First-principles data

compound & space group & system & theory & percentage contribution of four-phonon processes to the scattering of heat-carrying phonons & wave-like tunneling share of κ$_L$ in percent \\
\hline
La(CO3)(OH) & P212121 & at 300 K & r²SCAN & 8 & 13 \\
Ca$_3$Al$_2$Ge$_3$O$_{12}$ & Ia$\bar{3}$d & at 300 K & r²SCAN & 3 & 12 \\
NiS2O6F2 & P-3 & at 300 K & r2SCAN+U+rVV10 & 8 & 6 \\